We ran r2SCAN-D4/SMD//B3LYP-D4 on aqueous-phase B–N bond cleavage of B(NH2)(OH)–NHB(NH2)2 by molecular H3PO4 (cluster model of boron nitride) (microsolvated by 3 extra waters, 1 mol/L etchant, associative route) (remark: this method missed its lab check) and found that its free energy of the pre-reaction complex with respect to the isolated reactants at 25 °C is -7.2 kJ/mol, its Gibbs free energy difference ΔG at 25 °C of transition state 1 (B-O formation accompanied by H transfer) with respect to the sum of the isolated reactants is 14.2 kJ/mol, its Gibbs free energy of the first intermediate (adduct) relative to the separated reactants at 25 °C is -31.4 kJ/mol, its Gibbs free energy of TS2 (2 H transfers) relative to the separated reactants at 25 °C is -18.7 kJ/mol, its ΔG(separated reactants → adduct Int2) at 25 °C is -46.0 kJ/mol and its free energy at 25 °C of the third activated complex (cleavage of the B-N bond) with the separated reactants taken as zero is -4.2 kJ/mol.
We ran r2SCAN-D4/SMD//B3LYP-D4 on Si–N bond cleavage in Si(CH2SiH3)(OH)2-NHSiH3 (SiCN cluster model) by HF2⁻ and NH4⁺ in aqueous solution (reactants plus 3 explicit H2O, preformed etchant complex conc. 1 M, associative mechanism) (remark: this method missed its lab check) and found that its free energy of the pre-reaction complex with respect to the isolated reactants at 25 °C is 7.8 kJ/mol, its relative Gibbs energy of TS1 (Si-F formation, 25 °C, separated reactants taken as zero) is 51.7 kJ/mol, its G(adduct intermediate) − G(separated reactants) at 25 °C is 4.8 kJ/mol, its ΔG of TS2 vs. separated reactants (Si–N cleavage, 25 °C) is 5.8 kJ/mol and its ΔG of the product complex vs. separated reactants (25 °C) is -33.0 kJ/mol.
When the Si–H bond of the SiGe model cluster SiH(GeH3)2–H oxidized by aqueous H2O2 in the presence of F⁻ (stepwise oxidation by 1 molar preassociated etchant with 3 added explicit waters) is calculated with LC-ωPBE-D3(BJ)/SMD//B3LYP-D4 (remark: this method missed its lab check), the free energy of the pre-reaction complex with respect to the isolated reactants at 25 °C is 19.4 kJ/mol, the free energy of TS1 with respect to the isolated reactants at 25 °C (Si–O formation with 2 H transfers) is 84.6 kJ/mol, the G(adduct intermediate) − G(separated reactants) at 25 °C is 82.3 kJ/mol, the TS2 free energy relative to the sum of the isolated reactants (H-O forms as Si-H and O-O break with H transfer, T = 25 °C) is 154.4 kJ/mol and the ΔG of the product complex vs. separated reactants (25 °C) is -389.9 kJ/mol.
We ran ωB97M-V/C-PCM//B3LYP-D4 on the aqueous cleavage of the Si-O bond of Si(C2H5)(CH3)2-OSiH3 (a cluster model of a silylated oxide or low-k film) by water (model with 3 extra explicit waters, reacting directly in pure water without forming an adduct) (remark: this method missed its lab check) and found that its free energy of the pre-reaction complex with respect to the isolated reactants at 25 °C is 27.5 kJ/mol, its Gibbs energy of the transition state relative to the separated reactants (Si-O forms and Si-O breaks, 25 °C) is 157.9 kJ/mol and its ΔG of the product complex vs. separated reactants (25 °C) is 31.4 kJ/mol.
When the cleavage of the Si–C bond in SiF3-CH2CH2SiH3 (model cluster for SiC or SiCO) by aqueous F⁻ (microsolvated by 3 extra waters, 1 mol/L etchant, associative route) is calculated with PBE0-D3(BJ)/SMD//B3LYP-D4 (remark: this method missed its lab check), the free energy of the pre-reaction complex with respect to the isolated reactants at 25 °C is 31.0 kJ/mol, the Gibbs energy of the first transition state relative to the separated reactants (Si-F forms and Si-O forms, 25 °C) is 98.9 kJ/mol, the G(adduct intermediate) − G(separated reactants) at 25 °C is 30.3 kJ/mol, the Gibbs energy of the Si–C cleavage/H-transfer transition state (TS2) at 25 °C measured from the reactants at infinite separation is 123.0 kJ/mol and the ΔG of the product complex vs. separated reactants (25 °C) is -96.5 kJ/mol.
We ran PBE0-D3(BJ)/SMD//B3LYP-D4 on the aqueous oxidation of the Si-Sb bond of SiH2(OH)-SbH2 (a cluster model of antimony-doped silicon) by H2O2 with HCl (stepwise oxidation by 1 molar preassociated etchant with 3 added explicit waters) (remark: this method missed its lab check) and found that its free energy of the pre-reaction complex with respect to the isolated reactants at 25 °C is 14.0 kJ/mol, its Gibbs free energy difference ΔG at 25 °C of transition state 1 (Si-O formation accompanied by H transfer) with respect to the sum of the isolated reactants is 63.1 kJ/mol, its G(adduct intermediate) − G(separated reactants) at 25 °C is 45.8 kJ/mol, its Gibbs free energy of TS2 relative to separated reactants (Sb–O formation, Si–Sb cleavage, O–O cleavage and 3 H transfers, 25 °C) is 78.9 kJ/mol and its ΔG of the product complex vs. separated reactants (25 °C) is -428.9 kJ/mol.
We ran ωB97M-V/SMD//B3LYP-D4 on the cleavage of the Ge–Ge bond in the Ge cluster model Ge(OH)F2-GeH3 by aqueous HF2⁻ (microsolvated by 3 extra waters, 1 mol/L etchant, associative route) (remark: this method missed its lab check) and found that its free energy of the pre-reaction complex with respect to the isolated reactants at 25 °C is 22.8 kJ/mol, its Gibbs free energy of the first intermediate (adduct) relative to the separated reactants at 25 °C is 3.6 kJ/mol, its ΔG‡ of TS2 measured from the separated reactants at 25 °C (Ge–F formation with 3 H transfers) is 44.2 kJ/mol, its ΔG(separated reactants → adduct Int2) at 25 °C is 6.9 kJ/mol, its Gibbs energy of the third transition state relative to the separated reactants (Ge-Ge breaks and H transfer, 25 °C) is 134.3 kJ/mol and its relative Gibbs energy of IM3 at 25 °C (bond broken, new group bound to the center, separated reactants = 0) is 115.6 kJ/mol.
When the water-phase oxidation of Ge-H in the germanium model cluster GeH2(GeH3)-H by H2O2 with HCl (3 extra explicit H2O, preassociated etchant at 1 mol/L, concerted oxidation) is calculated with r2SCAN-D4/SMD//B3LYP-D4 (remark: this method missed its lab check), the free energy of the pre-reaction complex with respect to the isolated reactants at 25 °C is 23.5 kJ/mol, the ΔG(separated reactants → TS, 25 °C) for concerted formation of Ge–O and H–O and cleavage of Ge–H and O–O is 75.7 kJ/mol and the ΔG of the product complex vs. separated reactants (25 °C) is -353.4 kJ/mol.
When the Si–H hydrolysis step for Si(SiH3)2F-H in water, facilitated by H3PO4 (silicon cluster model) (microsolvated by 3 extra waters, 1 mol/L etchant, associative route) is calculated with LC-ωPBE-D3(BJ)/SMD//B3LYP-D4 (remark: this method missed its lab check), the free energy of the pre-reaction complex with respect to the isolated reactants at 25 °C is 7.9 kJ/mol, the relative Gibbs energy of TS1 (Si-O formation, 25 °C, separated reactants taken as zero) is 86.6 kJ/mol, the Gibbs free energy of the first intermediate (adduct) relative to the separated reactants at 25 °C is 61.1 kJ/mol, the ΔG(separated reactants → adduct Int2) at 25 °C is 60.5 kJ/mol, the ΔG_rel(TS3) vs. separated reactants, Si-H dissociation plus H transfer, 25 °C is 82.7 kJ/mol and the ΔG of the product complex vs. separated reactants (25 °C) is -45.8 kJ/mol.